{"formula": "calcium pyroniobate", "sg": "P2_1, #4", "case": "holes", "xc": "r²SCAN+SOC", "remark": "The holes are so heavy that they may hop rather than move in bands, which the calculation assumes", "thermoelectric power at 900 K and a carrier density of 1e+18 cm⁻³ [μV/K]": 840, "thermoelectric power at 900 K and a carrier density of 1e+19 cm⁻³ [μV/K]": 642, "thermoelectric power at 900 K and a carrier density of 1e+20 cm⁻³ [μV/K]": 444, "thermoelectric power at 900 K and a carrier density of 1e+21 cm⁻³ [μV/K]": 247}
{"formula": "ZnPt3O6", "sg": "Cmmm", "case": "electrons", "xc": "r²SCAN+SOC", "remark": "The undoped crystal's own electrons and holes change the coefficient by 10 μV/K or more up to 10²⁰ per cm³ at 600 K and up to 10²⁰ at 900 K, and the second set's often at heavier doping and lower temperature too. Those values, of which some even have their sign reversed, hang on the gap, and on giving electrons and holes the same relaxation time. r2SCAN usually makes a gap too narrow. HSE06 gives these bands a gap of 1.12 eV", "thermoelectric power at 900 K and a carrier density of 1e+18 cm⁻³ [μV/K]": 221, "thermoelectric power at 900 K and a carrier density of 1e+19 cm⁻³ [μV/K]": 202, "thermoelectric power at 900 K and a carrier density of 1e+20 cm⁻³ [μV/K]": -52, "thermoelectric power at 900 K and a carrier density of 1e+21 cm⁻³ [μV/K]": -229}